DFT results

With HISS, we obtain for NiAg8In5 (Pm) an electronic density of states near the Fermi level (within about 0.4 eV) of 0.260 states/eV per atom. Calculations on the In_Si defect (site 2 of 5) in Ge6Si5C (Pmm2, no. 25) (1/20 substitution) with LDA yield an electronic density of states near the Fermi level (within about 0.4 eV) of 0.105 states/eV per atom. Calculations on Sc3CoRh2Pt6 (C2/m, no. 12) with HISS yield an electronic density of states near the Fermi level (within about 0.4 eV) of 0.373 states/eV per atom, a degree of spin polarisation around E_F of -6.74 % and a largest local spin magnetic moment μ_spin of 2.548 μB. Calculations on Nb2CoNi3 (P63/mmc, no. 194) with HISS yield an electronic density of states near the Fermi level (within about 0.4 eV) of 0.413 states/eV per atom, a degree of spin polarisation around E_F of 1.06 % and a largest local spin magnetic moment μ_spin of 2.042 μB.